Simulation summary

a stack with a mixed oxide of beryllium (50%) and titanium (50%) between amorphous SiO2 and amorphous HfO2 was studied in DFT (r2SCAN) (remark: a learned potential made the glass), where its threshold shift equals 0.081 V, its added thickness equals 1.77 Å and its energy per cation from its crystalline oxide equals 0.299 eV. the CoSi(110) (P213)/La3TaO7(001) (Cmcm) interface was studied in r2SCAN+rVV10 (remark: this method failed a lab check: work of separation), where its work of separation equals 1.23 J/m².